First-principles data

orthorhombic LaTaO4 (lanthanum orthotantalate) (Cmmm, no. 65) | SevenNet-0 (machine-learned potential) | formation enthalpy: -3.10 eV per atom
trigonal NiCoRuSi6 (P3m1, no. 156), strained +5.4% in shear between [1-100] and [11-20] | PBE | DOS within ~0.2 eV of E_F: 0.373 states/eV per atom | ΔE vs. the undeformed cell: 6.430 meV atom⁻¹ | τ_shear: 2.539 GPa
orthorhombic Co2MoNbSi2 (Pmn2_1, no. 31) | PBEsol (remark: doubtful: it includes the strain energy of another functional's geometry) | formation enthalpy: -0.66 eV per atom
rhombohedral CuSbTe2 (copper antimony ditelluride) (R-3m, no. 166) | r2SCAN | DOS within ~0.2 eV of E_F: 0.308 states/eV per atom | mean carrier speed at the Fermi energy: 8.147 10⁵ m/s
KAlHf2S5O (Amm2) | PBE | ρ: 4.342 g/cm^3 | average nearest-neighbor distance: 2.307 Å | a-axis lattice constant: 4.938 Å | cell parameter along the b axis: 9.089 Å | unit-cell parameter c: 10.21 Å | K-site bond length averaged over the 10 nearest neighbours: 3.395 Å
Pb3GeSSe2Te, sheet, +0.75% uniaxial strain along a shortest lattice vector | PET-MAD-S 1.6 (machine-learned potential) | ΔE vs. the undeformed cell: 0.135 meV atom⁻¹ | uniaxial stress (tension positive): 0.143 N/m
tetragonal Ni4RhMnMg2C2 (I4/mmm, no. 139) | PBEsol (remark: not the ground state) | ρ: 6.904 g/cm^3 | average nearest-neighbor distance: 2.057 Å | a-axis lattice constant: 5.387 Å | unit-cell parameter c: 7.712 Å | Mn-site bond length averaged over the 2 nearest neighbours: 1.853 Å
monoclinic NiMn3Sb3As5 (Pm, no. 6) | PBE (remark: not the ground state) | DOS within ~0.4 eV of E_F: 0.569 states/eV per atom | DOS spin polarization near E_F: -42.44 % | maximum local spin moment: 1.138 Bohr magnetons